Simulation summary

Formula; Space group; System; Method; Remark; Result
tetragonal Sr2CoWO6(100) surface; -; slab thickness = 11.0 Å; PBEsol+DMFT; not the ground state; "largest long-lived d-shell local moment in the paramagnetic state 2.855 Bohr magnetons; largest instantaneous d-electron local moment 2.889 Bohr magnetons"
Bi2Se3O10; C2/c; Mn(Se) (3-fold site), substitution level 1/6; DFT-r2SCAN; -; substitution energy E_sub -2.32 eV
TiNbZn2; P4/mmm; V(Nb)⁰, 32-atom supercell, elemental reference states; DFT-HSE06; doubtful: it includes the strain energy of another functional's geometry; energy of formation 2.19 eV
sodalite-type Ca4Al6O13; -; Pb(Al), substitution level 1/12; DFT (LDA); -; "calculated largest energy gap near the Fermi level 1.813 eV; calculated energy of the lowest unoccupied state relative to the highest occupied state 0.143 eV"
Nb13Rh3; Amm2; Pd(Rh) (next to 11 Nb and 3 Rh), substitution level 1/6; r2SCAN+D3(BJ)-ATM; -; substitution energy E_sub 0.52 eV
Ni3AuSb8; R-3; -; DFT-PBEsol; -; "density of states within about 0.4 eV of the Fermi energy 0.373 states/eV per atom; modulus of rigidity (Hill average) 44.96 GPa; Hill-averaged Young's modulus 117.2 GPa; c11 157.2 GPa; c12 65.48 GPa; c13 75.85 GPa"
Zr4Ta3Nb4VN4; I4mm; -; SevenNet-l3i5 (machine-learned potential); -; "transverse elastic wave velocity in the polycrystal 2.316 km s⁻¹; elastic Debye temperature θ_D 312.9 K"
Hf2ZrTiSi8; C222; Al(Si) (next to 2 Hf, 5 Si, 2 Ti and 1 Zr), doped with 6.25% aluminum; DFT-PBEsol; -; density of states within about 0.4 eV of the Fermi energy 0.388 states/eV per atom